Computed values

At the PBEsol + Boltzmann transport with a constant relaxation time level, LiAu3 in Pm-3m (r2SCAN structure) (remark: the same calculation in r2SCAN missed its lab check on Hall coefficients for a constant mean free path; the mean Hall coefficient's sign depends on the scattering that is assumed) shows an ordinary weak-field Hall coefficient at 295 K (negative if electron-like) of 0.751 ×10⁻¹⁰ m³/C. At the r²SCAN level, an O atom (bonded to 2 In and 1 Zn; 2.90 Å from the defect) at an O vacancy holding one H (charge +1; as H on metal; the missing O was bonded to 2 In, 1 Ga and 1 Zn; nearest metals Zn at 2.1 Å, Ga at 2.2 Å, In at 2.6 Å, In at 2.7 Å and Ga at 3.3 Å) in amorphous InGaZnO4 of low density (4.75 g/cm³) (remark: not checked against measurements; a learned potential made the glass; without the cell's charged background, about 0.2 eV higher per unit of positive charge; with the core hole its sign may differ) shows an initial-state O 1s binding-energy shift (relative to its element's mean in the defect-free film) of -0.23 eV and an initial-state O 1s binding-energy shift (relative to the same atom without the defect) of 0.35 eV. At the HISS level, a C dangling bond (backed by three Si) with added SH near the interface of SiO2 on the polar faces of 4H-SiC (0.9 Å into the 4H-SiC from its (0001̄) carbon-face interface with SiO₂ (interface 2)) (remark: one site in one model; one charge is only metastable; a lower structure may be missing; the same calculation in HSE06 missed its lab check) shows a transition level above valence band of 4H-SiC (+2/+1) of -0.58 eV. At the B2GP-PLYP-D3(BJ)//ωB97X-D3(BJ) level, the gas-phase dissociative ionization e⁻ + GaMe2(NH2) → GaMe2⁺ + NH2 + 2 e⁻ (remark: not checked against measurements) shows a thermochemical threshold energy at 0 K of 9.86 eV.